Simulation summary

1. BaSrO2 in P4/mmm, (110) surface, 13.6 Å film: GGA-PBE ionization potential (IP) 3.07 eV
2. K4ZnP2 (11-20) in R-3m, No. 166, 11.3 Å thick layer: GGA-PBE ionization potential (IP) 2.71 eV
3. Bi5SbTe9 in Cm, No. 8, sheet, 1L: PBE+D3(BJ) ionization potential (IP) 5.22 eV
4. Cd3Se2S (010) in Cmc2_1, No. 36, 3.7 Å thick layer: GGA-PBEsol ionization potential (IP) 5.66 eV
5. tetragonal germanium dioxide (001), 7.3 Å thick layer: SCAN ionization potential (IP) 7.51 eV
6. disilicon dinitride oxide, (110) film, around 9 angstroms thick, outermost nitrogen swapped out for antimony: LAK ionization potential (IP) 5.01 eV
7. In3Al2GaS3Se3, sheet: GGA-PBEsol (remark: doubtful) ionization potential (IP) 5.76 eV
8. ordered In0.5Ga0.5Sb (11-20) in P3m1, No. 156, 8.9 Å thick layer: GGA-PBEsol ionization potential (IP) 4.80 eV